First-principles data

[HSE06] Ti3SnO8 [P2/m]: computed Eg^dir = 3.44 eV
[r2SCAN] Sc3Ru2Zn [P4/mmm]: theoretical density = 6.52 g cm⁻³, energy relative to the most stable decomposition products = 1 meV atom⁻¹, energy of cohesion = 4.93 eV/atom, density of states at the Fermi level = 0.63 per eV per atom
[r2SCAN] La4Mg3In [Im-3m]: magnetic moment per atom = 0.00 μB per atom
[HSE06] Y2MoO5 [Pnma]: computed E_gap = 2.60 eV